Computed values

According to SCAN+rVV10, Ba4O3 (space group R-3m) has a density of states within about 0.2 eV of the Fermi level of 0.367 states/eV per atom.
At the PBEsol level, Se4 W3 (space group P63/m, #176) (in the unit cell of Nb3Se4) (remark: doubtful: the average over energy may be far from the value at the Fermi level itself, and can even change the other way) shows a density of states within about 0.4 eV of the Fermi level of 0.597 states/eV per atom.